Computed values

formula; symmetry; case; functional; remark; result
β-Ge3N4 (11-20); -; top layer a half-occupied layer of N, then Ge, from the bulk band edges; HSE; -; conduction band minimum below the vacuum level 3.3 eV
triclinic Ge5Si11 (0 3 1); P1; top layer Ge5Si11, then Ge5Si11; r²SCAN; -; "averaged surface energy E_surf 1.50 J/m2; mean direction-averaged surface stress (tensile positive) 0.4 N/m"
monoclinic CdCu2SiTeSe3 (1 1 0); Cm; top layer a half-occupied layer of Te, then Cd, from the bulk band edges; HSE; -; VBM depth below vacuum 5.0 eV
tetragonal SrLi2GeS4; I-42m; missing germanium atom, growth conditions giving the lowest defect formation energy; r2SCAN with HSE06 band edges; further charges may be stable; midgap formation energy 2.42 eV